Formula  Space group  Case  Theory  Largest principal value of the lattice thermal conductivity tensor at 300 K (HSE06, phonon BTE) [W/(m K)]  Average isotopically pure lattice thermal conductivity at 300 K (BTE, HSE06) [W/(m K)]  Four-phonon scattering fraction for heat-carrying phonons at 300 K (BTE, HSE06) [%]  Phonon MFP at 50% of cumulative κ_L at 300 K from the HSE06 Boltzmann transport equation [nm]  Lattice contribution to the a-axis thermal conductivity at 300 K (HSE06 + BTE) [W/(m K)]  Lattice thermal conductivity κ_b at 300 K from HSE06 BTE calculations [W/(m K)]
Li4TiO4  Cmcm  temperature: 300  HSE06  10.75  8.97  8.8  24.6  8.38  7.53